FrCrN2 (space group Fd-3m), Mn on the Cr site (Mn_Cr), 1 of 8 replaced
functional: DFT-HSE06
mean density of states in a window of roughly ±0.4 eV centred on E_F: 0.261 states/eV per atom

TiWRu3Co3 (space group P4mm), neutral Ti-on-Co antisite (Ti_Co) (next to 6 Co, 2 Ru, 2 Ti and 2 W), supercell size: 32 atoms
functional: DFT-HSE06
mean density of states in a window of roughly ±0.4 eV centred on E_F: 0.607 states/eV per atom

V2Se (space group P4/nmm)
functional: vdW-DF2
mean density of states in a window of roughly ±0.4 eV centred on E_F: 0.779 states/eV per atom

Y5SbSe4 (space group C2/m), Cl substituting for Se (site 2 of 2), 1 in 20
functional: r²SCAN+SOC
mean density of states in a window of roughly ±0.4 eV centred on E_F: 0.476 states/eV per atom

BaPd6Ge4 (space group P-6m2)
functional: optB88-vdW
mean density of states in a window of roughly ±0.4 eV centred on E_F: 0.443 states/eV per atom

Hf8C3N2 (space group C2/m), neutral Hf vacancy defect (Vac_Hf) (next to 2 C and 1 N), supercell size: 26 atoms
functional: DFT-PBEsol
mean density of states in a window of roughly ±0.4 eV centred on E_F: 0.404 states/eV per atom

La3Ni3Au3Sn5Sb (space group P1), close dopant pair
functional: DFT-HSE06
mean density of states in a window of roughly ±0.4 eV centred on E_F: 0.326 states/eV per atom

HfTi3Al2 (space group P-3m1), Zr substituting for Ti (14-fold site), 5.56% Zr
functional: SOGGA
mean density of states in a window of roughly ±0.4 eV centred on E_F: 0.977 states/eV per atom

CaAu2In (space group Fm-3m), Ga substituting for Au, 1 in 16
functional: DFT-r2SCAN
mean density of states in a window of roughly ±0.4 eV centred on E_F: 0.359 states/eV per atom

Ta3V3FeIr (space group R3)
functional: DFT-HSE06
mean density of states in a window of roughly ±0.4 eV centred on E_F: 0.453 states/eV per atom
energy of mixing ΔE_mix (reference states: V6FeIr and Ta6FeIr, both in space group Pm-3): 32.25 meV atom⁻¹

YPd4P2 (space group C2/m), Ag on the Pd site (Ag_Pd) (site 2 of 2), 1 of 16 replaced
functional: DFT-HSE06
mean density of states in a window of roughly ±0.4 eV centred on E_F: 0.302 states/eV per atom

AgAu4Sn (space group C2/m)
functional: mTASK
mean density of states in a window of roughly ±0.4 eV centred on E_F: 0.236 states/eV per atom

Sc4Ni3In (space group C2/m)
functional: DFT-PBEsol
mean density of states in a window of roughly ±0.4 eV centred on E_F: 0.710 states/eV per atom

Mg5Sn2 (space group C2/c), neutral Mg-on-Sn antisite, 28-atom cell
functional: r²SCAN+SOC
mean density of states in a window of roughly ±0.4 eV centred on E_F: 0.326 states/eV per atom

Ta7Mo (space group P4/mmm), W on the Mo site (W_Mo), 1 of 4 replaced
functional: BEEF-vdW
mean density of states in a window of roughly ±0.4 eV centred on E_F: 1.208 states/eV per atom

Sr3Pt8Zn (space group Cm), neutral Pt vacancy defect (Vac_Pt) (site 2 of 4), supercell size: 36 atoms
functional: DFT-r2SCAN
mean density of states in a window of roughly ±0.4 eV centred on E_F: 0.468 states/eV per atom

SrZrCu10 (space group Pmmm), neutral interstitial H (H_i), supercell size: 24 atoms
functional: DFT-r2SCAN
mean density of states in a window of roughly ±0.4 eV centred on E_F: 0.468 states/eV per atom

NiZnAs (space group F-43m), Pd on the Ni site (Pd_Ni), 1 of 8 replaced
functional: HISS
mean density of states in a window of roughly ±0.4 eV centred on E_F: 0.308 states/eV per atom

La3TiAl2O9 (space group Cmmm)
functional: DFT-r2SCAN
mean density of states in a window of roughly ±0.4 eV centred on E_F: 0.188 states/eV per atom
spin polarisation in the vicinity of the Fermi level: 58.13 %
largest local spin magnetic moment μ_spin: 0.585 Bohr magnetons

LaCo4Al (space group P-6m2)
functional: DFT-PBEsol
mean density of states in a window of roughly ±0.4 eV centred on E_F: 1.179 states/eV per atom
spin polarisation in the vicinity of the Fermi level: -54.46 %
largest local spin magnetic moment μ_spin: 1.418 Bohr magnetons

Ta5VC3 (space group P3m1)
functional: DFT-r2SCAN
mean density of states in a window of roughly ±0.4 eV centred on E_F: 0.302 states/eV per atom

Ti4NbAl5 (space group Cm), Pb on the Al site (Pb_Al) (next to 6 Al, 2 Nb and 4 Ti), 1 of 15 replaced
functional: HISS
mean density of states in a window of roughly ±0.4 eV centred on E_F: 0.445 states/eV per atom

Hf4Bi2SbP (space group P-3m1), Zr on the Hf site (Zr_Hf) (3-fold site), 25% Zr substitution
functional: rSCAN
mean density of states in a window of roughly ±0.4 eV centred on E_F: 0.308 states/eV per atom

Mg3Ag2Al7 (space group R-3m)
functional: optB88-vdW
mean density of states in a window of roughly ±0.4 eV centred on E_F: 0.341 states/eV per atom

Sc3CoAu2 (space group P4/mmm), neutral Sc-on-Co antisite (Sc_Co), supercell size: 24 atoms
functional: DFT-HSE06
mean density of states in a window of roughly ±0.4 eV centred on E_F: 0.467 states/eV per atom
spin polarisation in the vicinity of the Fermi level: -0.97 %
total magnetic moment per cell: 1.542 Bohr magnetons
largest local spin magnetic moment μ_spin: 1.681 Bohr magnetons

Au3Ag7In2 (space group P2/m), Sn on the In site (Sn_In), 1 of 4 replaced
functional: r²SCAN+SOC
mean density of states in a window of roughly ±0.4 eV centred on E_F: 0.305 states/eV per atom

W2N3 (ditungsten trinitride) (space group Cm), Mn on the W site (Mn_W) (site 1 of 3), 1 of 12 replaced
functional: r²SCAN+rVV10
mean density of states in a window of roughly ±0.4 eV centred on E_F: 0.287 states/eV per atom

TiNbMoAl2 (space group P-1)
functional: MS2
mean density of states in a window of roughly ±0.4 eV centred on E_F: 0.715 states/eV per atom

CsScUSe5 (space group Cmcm)
functional: vdW-DF-cx
mean density of states in a window of roughly ±0.4 eV centred on E_F: 0.750 states/eV per atom
spin polarisation in the vicinity of the Fermi level: 94.24 %
largest local spin magnetic moment μ_spin: 1.976 Bohr magnetons

Ta2W4PS9Se2 (space group P1), close dopant pair
functional: r²SCAN+D3(BJ)
mean density of states in a window of roughly ±0.4 eV centred on E_F: 0.282 states/eV per atom
pairwise interaction energy ΔE_int (positive = repulsive): -0.823 eV

Sr3Ga8 (space group P-1), neutral Sr vacancy defect (Vac_Sr) (14-fold site), supercell size: 44 atoms
functional: DFT-PBEsol
mean density of states in a window of roughly ±0.4 eV centred on E_F: 0.415 states/eV per atom

Nb4AlGeC2 (space group P-6m2), neutral Nb vacancy defect (Vac_Nb) (site 2 of 2), supercell size: 32 atoms
functional: DFT-HSE06
mean density of states in a window of roughly ±0.4 eV centred on E_F: 0.369 states/eV per atom